First-principles data

crystal, symmetry, system, theory, remark, result
"homoepitaxial Ru adatom at the A step of Ru(0001) (square microfacet, Mg in every third edge site)", -, -, r2SCAN+rVV10, "this method missed its lab check on metal adatoms; the adatom is metastable, as it's lower once it enters or rearranges the surface; the slab's magnetism may be an artefact; the added element's arrangement is assumed", "adsorption energy at the step foot, relative to the free atom (negative = bound) -6.386 eV"
bare Cu(111), -, "Cl atom (bonded to 3 Cu of the surface) of the adsorbed product of the step SiH2Cl2 → SiH2Cl* + Cl*, coverage 1.14 per nm²", r2SCAN ΔSCF on r2SCAN+rVV10 geometries, "its lab check passed, but had no case like this; the product may have lower forms", Cl 2p3/2 XPS peak position on a Fermi-referenced binding-energy scale calibrated with one measured line 198.34 eV
Σ3 (110) twist grain boundary in bcc Fe, -, -, DFT-r2SCAN, r2SCAN probably overstates its magnetism, minimum Fe-Fe distance 2.45 Å
amorphous SiO2 surface bearing 4.1 Si-CH3 groups per square nanometer, -, "etch step (*O)2Si(CH3)2 + H2O(g) → (*O)Si(CH3)2(OH) + *OH (H2O breaking the Si-O back bond), cleavage of the 1.64 Å bond of the Si initially coordinated by O at 1.64 and 1.65 Å and C at 1.84 and 1.85 Å, cell area 1.45 nm²", r2SCAN+rVV10, this method missed its lab check on barriers; a higher saddle may lie on the way; may include the release of crowding strain; one patch of a glass that a learned potential made; one site of one small amorphous model, activation barrier relative to the adsorbed reactants 1.50 eV; E(TS) − E(separated reactants) 1.07 eV; reverse activation energy 1.47 eV
gas-phase ion-pair formation e⁻ + SiMe2(NC4H8) → SiMe2⁻ + NC4H8⁺ (rearranged) + e⁻, -, ligand: pyrrolidino, PBE0-D3(BJ)//ωB97X-D3(BJ), not checked against measurements, thermochemical threshold Eth(0 K) 7.68 eV
In3AlAs4, "P-43m, #215", "nitrogen substituting for arsenic, alloy with an ordered atomic arrangement", DFT-HSE06, -, single stable charge state of the dopant 0.00 e
the reaction WOF4* → WF4* + O* on W(110), -, -, RPBE//rev-vdW-DF2, this method puts whole depositions too far uphill, ΔrE for separately adsorbed species -0.91 eV
"SiH4 on H-terminated Si0.5Ge0.5(100)-(2×1), with one H per dimer atom", -, "intact molecule, surface coverage 0.82 nm^-2", RPA@PBEsol//r2SCAN+rVV10, not checked against measurements; one random arrangement of the alloy, ΔE_ads (negative means binding) -0.17 eV
the gas-phase dissociative ionization e⁻ + Co(CO)(NO)(PH3) → Co(CO)(PH3) + NO⁺ + 2 e⁻, -, -, PBE0-D3(BJ)//ωB97X-D3(BJ), not checked against measurements; the double hybrid and the other functionals disagree, thermochemical threshold Eth(0 K) 11.51 eV
gas-phase reaction AlF3 + NH3 → AlF2(NH2) + HF, -, -, ωB97M(2)//PBE0-D3(BJ), not checked against measurements, "molar enthalpy of reaction, Δ_rH_m, at 298 K 73.0 kJ/mol"
zinc-blende AlAs, -, hydrogen substituting for arsenic, DFT-HSE06, -, ε(2+/0) − Ev 0.90 eV; Ec − ε(2+/0) 1.19 eV
Zr4Al3, "P6/mmm, #191", "carbon displaced off-center from the zirconium lattice site, Zr 2e site", DFT-r2SCAN, not checked against measurements; a host atom left its site as it relaxed, "formation energy relative to the most stable C site in the extreme Zr-rich limit, where a native defect has zero formation energy 1.84 eV; formation energy relative to the most stable C site in the extreme Al-rich limit, where a native defect has zero formation energy 0.50 eV; E_f − E_f,min for C sites at mid-range chemical potentials 1.17 eV"
"In-Ga-Zn oxide (amorphous, 1:2:1 metal atomic ratio)", -, "O atom (bonded to 1 Ga and 2 Zn; 1.53 Å from the defect) at interstitial H (charge -1; as a hydroxyl; nearest metals Zn at 2.4 Å, Ga at 2.5 Å, Zn at 2.6 Å, Ga at 2.7 Å and Zn at 2.7 Å)", DFT-r2SCAN, "not checked against measurements; a learned potential made the glass; it may ionize in a larger cell; metals trap two of the electrons, and in HSE06 such forms are almost never as stable as charge +1; without the cell's charged background, about 0.2 eV higher per unit of positive charge; with the core hole its sign may differ", "O 1s BE shift (initial state only) vs. mean O BE of the defect-free film 0.00 eV; O 1s binding energy shift without final-state effects, relative to the same atom in the absence of the defect 0.24 eV"
cubic zinc-blende Al0.75Sc0.25N with Zr substituted on 12.5% of the cation sites and 4.17% of the cation sites left vacant for charge compensation, -, "fully relaxed, single Al28Sc12Zr6N48 SQS", DFT (LDA), not checked against measurements, lattice parameter a 4.548 Å
RuAl, "Pm-3m, #221", "Al occupying the Ru site at the (110) glide plane, sheared to the top of the [001] slip barrier,", DFT-r2SCAN, this method probably overstates the magnetism, local magnetic moment on Al in the site adjacent to the fault plane 0.00 Bohr magnetons; magnetic moment of the aluminum atom at a site remote from the fault plane 0.00 Bohr magnetons
gaseous TiH2Cl2, -, name: dichlorodihydridotitanium, r2SCAN-D4//ωB97X-D3(BJ), not checked against measurements, first vertical ionization energy 11.26 eV; adiabatic ionization potential with rearrangement of the cation 7.92 eV; vertical electron affinity EA_v 1.65 eV; adiabatic electron affinity (EA_a) 2.06 eV; vertical detachment energy (VDE) of the anion 2.30 eV
isolated neutral K–Au diatomic system, -, "zero of energy at infinitely separated atoms, lowest electronic state obtained", scalar-relativistic Hartree-Fock, not checked against measurements, energy relative to the separated atoms at R = 1.3 Å 46.41 eV; energy relative to the separated atoms at R = 1.4 Å 31.39 eV; energy relative to the separated atoms at R = 1.5 Å 21.40 eV; energy relative to the separated atoms at R = 1.6 Å 14.70 eV; energy relative to the separated atoms at R = 1.8 Å 6.983 eV; energy relative to the separated atoms at R = 2 Å 3.138 eV
reactant complex of the gas-phase oxidative addition RhCp + NH3 → RhH(NH2)Cp, -, triplet state, ωB97X-D3(BJ), -, "ΔS(298 K, 1 bar) relative to separated reactants -108.4 J/(mol K); sum of Hirshfeld charges on the atoms of the first reactant -0.20 e; net spin population on the first reactant fragment 1.94"
outward diffusive transport of S at the mixed Ni–Si termination of NiSi(111), -, "axes b < a < c, 1.3 S atoms/nm², from its most stable site up to 2.15 Å deep to that on the surface", r2SCAN+rVV10 on rescaled rev-vdW-DF2 geometries, "not checked against measurements; a whole plane shifted sideways, so it may depend on the slab's size; metastable, as a structure with a displaced host atom lies over 1 eV lower; the saddle leads to a state with a displaced host atom", overall activation energy (no ZPE) 0.00 eV
F on O's site in amorphous In-Ga-Zn oxide (In:Ga:Zn = 1:4:1), -, "at an O site originally bonded to Ga at 1.81 Å, Ga at 1.93 Å, Ga at 1.94 Å", HSE06 (relaxed in HSE06), a learned potential made the glass; not checked against measurements; one site in one model, "O vacancy filling energy relative to ½F2 (q = 0 empty, q = +1 filled, EF at the CBM, negative if exothermic) -4.23 eV; O vacancy filling energy relative to ½F2 (q = +2 empty, q = +1 filled, EF at the CBM, negative if exothermic) -5.28 eV"
O interstitial in amorphous In-Zn-O (In:Zn = 1:2), -, "where, in charge state 0, a peroxide bond joins an O with 2.23 and 2.32 Å bonds to In and an O with 2.19, 2.29 and 2.41 Å bonds to In", HISS, "a learned potential made the glass; not checked against measurements, and a related check on crystals missed; a single hole may be bound too weakly; one site in one model", Ec − ε(0/1-) 0.70 eV; Ec − ε(1-/2-) 1.50 eV; ε(0/1-) − Ev 2.42 eV; ε(1-/2-) − Ev 1.63 eV
"isolated In atom on defective free-standing ML 1T-TiS2 (one V_S, upper S sublayer)", -, -, r2SCAN+rVV10, not checked against measurements; a trap on the path costs more to leave, "crossing barrier from the upper face to the lower face, with the landed adatom as initial state 2.58 eV; activation energy for passing through the sheet from below, starting from the landing site 2.86 eV"
bare Mo(110), -, "surface Mo atom (bonded to 10 Mo, and to O of the adsorbate; 0.1 Å above the adsorbate-free surface's top heavy atom; one of 2 alike) beside the adsorbed product of the step MoO2Cl* → MoO2* + Cl* (earlier: MoO2Cl2 dissociates at its bond to Cl), coverage 0.89 per nm²", r2SCAN on r2SCAN+rVV10 geometries, the product may have lower forms, Bader charge on Mo in the ground state 0.24 e; atoms-in-molecules (AIM) charge on Mo with the core vacancy present and its charge counted -0.18 e; initial-state Mo 3d5/2 CLS range over like atoms (max − min) 0.07 eV
TiAlN2, "I41/amd, #141", H at a vacancy trap on the Al sublattice, r2SCAN+rVV10 on rescaled r2SCAN geometries, "not checked against measurements; the lone vacancy reconstructs, with one Ti atom moved from its own site to a site of Al", log₁₀ cv for 50% H trapping at 100 °C (cv in vacancies per host atom) -29.4; log₁₀ cv for 50% H trapping at 400 °C (cv in vacancies per host atom) -16.4; log₁₀ cv for 50% H trapping at 800 °C (cv in vacancies per host atom) -10.4
ZrCl4 on 4H-polytype SiC(0001) whose top Si atoms each carry one OH, -, "intact molecule, surface coverage 1.02 nm^-2", r2SCAN+rVV10, an idealized termination, "slab deformation energy 0.02 eV; distortion energy of the adsorbate, E_dist,ads 0.02 eV; interaction energy of the deformed adsorbate and surface -0.49 eV; E_ads,nl (nonlocal dispersion part of the adsorption energy) -0.32 eV; zero-point energy change upon adsorption (ΔZPE) 0.01 eV; top harmonic vibrational wavenumber of the adsorbate 423 cm-1"
β-Si3N4, P63/m, "Hf on Si's site next to Mg on Si's site, charge -2, C1 but nearly Cs symmetry, local vibrational mode: the 3rd highest of 4, mostly of atoms other than the defect's Mg", HSE06 at r2SCAN's lattice, may lie within the host's longitudinal optical band, harmonic vibrational frequency 1187 cm-1
H at an interstitial site in a-Ga2O3, -, "EF at the CBM, referenced to ½H2", DD-PBE0, a learned potential made the glass; not checked against measurements, "inter-sample standard deviation of the defect formation energy at its most stable site, charge +1 0.18 eV; standard deviation across samples of the formation energy at the most stable site in charge state -1 (hydride only for charge -1) 0.24 eV"
isolated neutral Be–Zn diatomic system, -, "lowest-energy state found, separate α and β spatial orbitals", scalar-relativistic r2SCAN, -, expectation value of the total spin-squared operator S² at r = 1.4 Å 2.02; expectation value of the total spin-squared operator S² at r = 1.5 Å 2.02; expectation value of the total spin-squared operator S² at r = 1.6 Å 2.02; expectation value of the total spin-squared operator S² at r = 1.8 Å 0.34; expectation value of the total spin-squared operator S² at r = 2 Å 0.30; expectation value of the total spin-squared operator S² at r = 2.2 Å 0.21
rutile cell of 8 TiO2 formula units with 2 Ti replaced with Sc and 1 O atom removed, -, "lowest arrangement found, (110) film clamped to the lattice of RuO2, space group Imm2, the ideal rutile cell's axes a ≤ b", DFT (LDA), the same calculation in r2SCAN+rVV10 missed its lab check; for one orientation of the dopants; r2SCAN+rVV10 missed a lab check of how strain shifts anatase's soft mode; undoped rutile TiO2 comes out much too soft, soft-mode frequency ωs in the a direction 268 cm-1; b-axis soft-mode frequency 268 cm-1; c-axis soft-mode frequency 94 cm-1; proportion of the ionic dielectric response along a arising from the soft phonon 0.16; fraction of the b-axis ionic permittivity due to the soft mode 0.16; relative weight of the soft mode in the phonon part of the permittivity (E ∥ c) 0.15
gas-phase reaction Sb(NEt2)3 → SbH(NEt2)2 + EtN=CHMe, -, -, PBE0-D3(BJ), -, imaginary frequency of the transition state (absolute value) 530 cm-1; TS C-H bond distance (cleaving bond) 1.933 Å; TS Sb-N bond distance (cleaving bond) 2.368 Å; RTS(Sb-H) for bond formation 1.998 Å
"XeF2 adsorbed on hydroxylated hexagonal La2O3(0001), with 10.0 OH per nm²", -, "coverage 0.83 per nm², reacted: split into Xe (unbound) and 2 × F (on La), 2 Xe-F bonds opened", RPBE-D3//r2SCAN+rVV10, "not checked against measurements; one of several forms of this termination; the surface is metastable, as it has a lower form; other products may be lower", "energy of reactive adsorption from the gas phase, negative for exothermic adsorption -4.03 eV"
indium-doped germanium (Fd-3m) with a substitutional dopant concentration of 8.1×10²⁰ cm⁻³ (1.85 at.%), -, "neutral dopants in a periodic supercell, undoped r2SCAN lattice parameters, without SOC, CBM taken at L", DFT-r2SCAN, not checked against measurements, Fermi level position below the valence band maximum 0.358 eV; εc − εF 0.702 eV